Calculated properties

Q: What does r²SCAN give for HfNi₆Ga (P4/mmm)?
A: The bulk resistivity at room temperature is 18.3 uOhm cm.

Q: What does HSE give for BaLa₂Ru (R3m)?
A: The atomic volume is 39.5 Å^3/atom.

Task: estimate the GGA-PBEsol result for Au3BiSe4 (C2/m).
Answer: lowest optical phonon frequency at Γ (imaginary shown as negative) -73.07 cm-1

Task: estimate the HSE result for TaZr₂TiN₄ (Pmm2).
Answer: atomic volume 10.9 Å^3/atom

Task: estimate the PET-OMAD-S (machine-learned potential) result for La₂AlSi₂ (Immm).
Answer: lowest optical phonon frequency at Γ (imaginary shown as negative) 86.46 cm-1

Q: What does r2SCAN+D3(BJ) give for Zr₂SSeTe₂ (P3m1) (+0.8% axial strain in the [112̄0] direction)?
A: The DOS within ~0.2 eV of EF is 0.375 states/eV per atom, the total energy per atom referenced to zero strain is 0.422 meV atom⁻¹ and the uniaxial stress (+ tensile, − compressive) is 0.645 GPa.

Q: What does DFT-LDA give for CsNaMg₂P₂ (P4mm)?
A: The E_f is -0.67 eV/atom.

Q: What does r2SCAN+rVV10 give for Ni₂ZnGe (P4/mmm)?
A: The atomic volume is 11.7 Å^3/atom.